Simulation summary

1. triclinic HfS2I2 (space group P-1): rev-vdW-DF2 me* 1.53 m₀
2. rhombohedral GaBiSe2 (space group R-3m): GAM (remark: doubtful: the gap is so narrow that the bands may be inverted) me* 0.12 m₀
3. rhombohedral LaAlB2O6 (space group R-3): DFT-PBEsol (remark: doubtful) me* 2.95 m₀
4. In2Ga3P4As (space group R3m): DFT (r2SCAN) me* 0.12 m₀
5. Cu2ZrO3 (space group P21/m): r²SCAN+D3(BJ) me* 1.07 m₀
6. monoclinic AuInGeSe2S2 (space group C2): DFT (LDA) me* 0.11 m₀
7. monoclinic K2Hf2O5 (space group C2/m): TPSS me* 0.51 m₀
8. orthorhombic SrLi2SiTe4 (space group I222): WC me* 0.30 m₀
9. C6H3Cl3 (space group C2/c), -2.4% biaxial strain in the (001) plane, other dimensions held: r²SCAN+rVV10 me* 2.91 m₀
10. thiourea phase V (CH4N2S), +1.2% uniaxial strain parallel to [001]: DFT (r2SCAN) me* 1.39 m₀
11. In2Zn2O5 (space group P-3m1): rev-vdW-DF2 me* 0.18 m₀
12. 15R-zinc sulfide, +1.5% uniaxial strain parallel to [0001]: hybrid DFT (HSE06) me* 0.20 m₀ [lab value: unstrained ZnS (phase not stated): electron mass 0.27 m_e]